Computed values

r2SCAN+rVV10 gives one Sc adatom on free-standing monolayer h-BN with a Stone-Wales defect (at the lowest-energy site) an atom height above the monolayer mid-plane of -1.33 Å, an atoms-in-molecules (AIM) charge on Sc of 1.78 e, a local magnetic moment on the Sc atom from Hirshfeld partitioning of 0.33 μB, a total magnetic moment of 1 μB, a d<sub>min</sub>(Sc–N) of 1.97 Å and a d<sub>min</sub>(Sc–B) of 2.33 Å.
transition-state theory on r2SCAN+rVV10 predicts that the reaction B(CH3)3(g) → B(CH3)2* + CH3* (dissociative adsorption) at neighbouring atoms of two dimers in one row (bare Si and bare Si) on otherwise H-covered Si(001)-2×1 (2.36 nm² cell) (remark: this method missed its lab check on barriers) has a log10(k/s⁻¹) from the adsorbed state at 400 °C of 11.3, a log10(k/s⁻¹) from the adsorbed state at 600 °C of 11.6, a log10(k/s⁻¹) from the adsorbed state at 800 °C of 11.9 and a log10(k/s⁻¹) from the adsorbed state at 1000 °C of 12.0.
rev-vdW-DF2 gives NiCp(NO) adsorbed on Al-terminated NiAl(100) (remark: this method missed its lab check on binding energies; an adsorbate's ring lies on the surface, and has nearly left its metal) a harmonic-oscillator adsorption free energy at 10 Pa, 200 °C of -2.51 eV, a harmonic-oscillator adsorption free energy at 10 Pa, 300 °C of -2.22 eV and a harmonic-oscillator adsorption free energy at 10 Pa, 400 °C of -1.94 eV.
harmonic transition-state theory on r2SCAN+rVV10//rev-vdW-DF2 predicts that the reaction Ir(MeCp)* → Ir* + (MeCp)* on Ir(100) (remark: the same calculation in rev-vdW-DF2 missed its lab check on barriers) has a log10(k<sub>1</sub>/s⁻¹), forward step, T = 200 °C of -3.0, a log10(k<sub>1</sub>/s⁻¹), forward step, T = 300 °C of -0.4, a log10(k<sub>1</sub>/s⁻¹), forward step, T = 400 °C of 1.4 and a log₁₀(k_−1/s⁻¹), reverse step, per site with θ = 1 for each reacting adsorbate, T = 300 °C of -0.4.
LAK on r2SCAN geometries gives an O atom (bonded to 1 In and 2 Ga; 2.97 Å from the defect) at an O vacancy holding one H (charge -1; as H on metal; the missing O was bonded to 2 In and 1 Ga; nearest metals In at 1.6 Å, Ga at 1.8 Å, In at 2.5 Å, Ga at 3.1 Å and Ga at 3.3 Å) in amorphous In-Ga oxide (In:Ga = 1:2) (remark: such values missed their lab check; a learned potential made the glass; metals trap two of the electrons, and in HSE06 such forms are almost never as stable as charge +1) a ¹⁷O QCC (C_Q) of 5.03 MHz.
DFT-HSE06 predicts that the P<sub>In</sub>-P<sub>In</sub> associate in zinc blende indium phosphide [F-43m] (lowest-energy structure taken separately for each charge) has a (0/2-) defect level above the top of the valence band of 1.29 eV, a ∂(ε(0/-2) − E<sub>VBM</sub>)/∂P of 43 meV/GPa and a shift per unit pressure of the (0/-2) trap depth measured from the conduction band edge, E<sub>C</sub> − E<sub>T</sub> of 45 meV/GPa.
RPBE + dilute-defect thermodynamics gives WSi2 [I4/mmm] (0.2 at.% excess W) (remark: the same calculation in r2SCAN missed its lab check on diffusion in compounds; may not be converged with the cell's size) an effective activation energy for Si-vacancy-mediated diffusion in the basal plane at 300 °C (formation + migration) of 1.14 eV, an effective activation energy for W-vacancy-mediated diffusion in the basal plane at 300 °C (formation + migration) of 9.80 eV, a Q<sub>eff</sub> ⊥ c (300 °C, W antisite-vacancy pair, formation + migration) of 1.12 eV and an effective activation energy of diffusion perpendicular to the c axis at 300 °C, Si interstitial mechanism, formation and migration included of 7.23 eV.
r2SCAN+rVV10 gives AlN(10-10) with NH<sub>2</sub> singly capping each uppermost Al and H singly capping each uppermost N, 6.5 NH<sub>2</sub> per nm² of which are substituted by Br (0.93 nm² surface cell) a shift of the vacuum level from the unmodified surface, relative to the potential deep in the slab of 2.34 eV.
DFT-r2SCAN gives I trapped at a vacancy of Ta in TaN [P-62m] (the lowest of the inequivalent Ta sites) (remark: not checked against measurements; the small cell strains the interstitial, raising its energy; includes the vacancy's move to another kind of site) a common logarithm of the vacancy content per matrix atom that puts half of the I in I–vacancy complexes at 100 °C of -104.1, a common logarithm of the vacancy content per matrix atom that puts half of the I in I–vacancy complexes at 400 °C of -57.9 and a common logarithm of the vacancy content per matrix atom that puts half of the I in I–vacancy complexes at 800 °C of -36.5.
DD-PBE0 on r2SCAN geometries gives an additional cobalt atom in the amorphous Ta<sub>3</sub>N<sub>5</sub> matrix (in charge state +2, E<sub>F</sub> = (E<sub>VBM</sub> + E<sub>CBM</sub>)/2, averaged over the most favourable site per cell) (remark: not checked against measurements; a learned potential made the glass; the glass settled further in some cells) an E<sub>sol</sub> (ref. free Co atom) of -5.24 eV.
r2SCAN with HSE06 band edges predicts that a bismuth dopant on an aluminum site in ordered Ga$_{0.75}$Al$_{0.25}$P [P$\bar{4}$3m] (ordered alloy, under the most favorable growth conditions for the defect, Δμ_Bi = 0 eV and Δμ_Al = -1.49 eV relative to the elemental phases) (remark: the defect may not keep this charge in a larger cell; not checked against measurements) has an energy of formation for net charge -1 with the electron chemical potential at the VBM of 4.76 eV.
DD-r2SCAN predicts that the Ge<sub>Al</sub>-Zn<sub>Al</sub> associate in α-alumina [R-3c] (lowest-energy structure taken separately for each charge) (remark: the pair may not be bound; not checked against measurements) has a lowest eigenvalue of the elastic dipole tensor in charge state -2, with the Fermi level at the VBM (positive for lattice expansion) of 11.8 eV, a second-largest principal value of the elastic dipole tensor P<sub>ij</sub> at q = -2 with the Fermi level at the valence band edge (positive sign for expansion) of 39.3 eV and an elastic dipole tensor, max. principal value (q = -2, E<sub>F</sub> at VBM, > 0 for expansion) of 44.6 eV.
r2SCAN ΔSCF on HSE06 geometries gives an O atom (bonded to 3 Al at 1.78 to 1.83 Å; 4.1 Å from the defect's centre; 2.2 Å into the amorphous Al2O3 from the interface) at Sn on Ga's site with added H (charge 0; 1.1 Å into the amorphous InGa3Zn2O8 from the interface) in a stack of all-amorphous Al<sub>2</sub>O<sub>3</sub>-on-InGa<sub>3</sub>Zn<sub>2</sub>O<sub>8</sub> stack (remark: atoms' shifts narrowly missed their lab check; one small model of the interface) a XPS binding-energy shift of O 1s from the same atom's defect-free value of -0.07 eV.
r2SCAN-D4/SMD//B3LYP-D4 predicts that the aqueous oxidation of the Si-H bond of Si-H on the dimer of a nine-atom cage cut from Si(100) and capped with H (a cluster model of silicon) by H2SO5 (3 more explicit waters, c(etchant) = 1 mol/L, etchant preassembled, oxidation in one step) (remark: this method missed its lab check; the change with temperature is unreliable; B3LYP-D4 and ωB97M-V disagree, so the saddle may be misplaced) has a log10 k (Eyring, per bond, k in s⁻¹, 80 °C, 1 M preassociated etchant) of 1.4 and a log10 k (Eyring, per bond, k in s⁻¹, 130 °C, 1 M preassociated etchant) of 1.7.
transition-state theory on r2SCAN+rVV10 predicts that the reaction O-Co(iPr-amd)* + NH3 → O-Co(NH2)* + HiPr-amd (co-reactant's ligand exchange; following O-H* + Co(iPr-amd)2 → O-Co(iPr-amd)* + HiPr-amd; the grafted Co is bonded to one O and one OH of the surface; iPr-amd = N,N'-diisopropylacetamidinato) on α-cristobalite SiO<sub>2</sub>(101) terminated by 4.9 non-geminal single silanol groups per nm² (1.63 nm² surface cell) (remark: this method missed its lab check on barriers; a barrierless path may exist; the products lie above the transition state; the reference surface isn't in its lowest form; the reference surface relaxed to a lower form) has a log10(rate/s⁻¹) per free site from the gas at 1 Torr, 300 °C of 4.9, a log10(rate/s⁻¹) per free site from the gas at 1 Torr, 400 °C of 4.5, a log10(k/s⁻¹) from the adsorbed state at 100 °C of 4.9, a log10(k/s⁻¹) from the adsorbed state at 200 °C of 6.5, a log10(k/s⁻¹) from the adsorbed state at 300 °C of 7.6 and a log10(k/s⁻¹) from the adsorbed state at 400 °C of 8.3.
r2SCAN ΔSCF on r2SCAN+rVV10 geometries predicts that an O atom (in a molecule with no bond to the surface; bonded to C; one of 2 alike) of intact adsorbed CoCp(CO)2 on amorphous InGaZnO4 with 6.9 OH per nm² (coverage 0.86 per nm²) (remark: not checked against measurements; one small patch, and a learned potential made the glass; the surface is metastable, as it has a lower form) has a core-level O 1s binding-energy shift (relative to O bonded to C in gaseous CoCp(CO)2) of -0.38 eV, an initial-state part of the O 1s shift (relative to O bonded to C in gaseous CoCp(CO)2) of 0.61 eV and a final-state (screening) part of the O 1s shift (relative to O bonded to C in gaseous CoCp(CO)2) of -0.99 eV.